1. wurtzite AlN, nearest-neighbor Sc_{Al}–V_{N} pair, charge -2, spin 1/2, about C1 symmetry, nucleus: N with 4 Al at 1.86 to 1.97 Å, 3.53 Å from the atom with the most spin: HSE06 (remark: the sign means little, as η is near 1) CQ(¹⁴N) -0.23 MHz, quadrupolar asymmetry parameter ηQ 0.91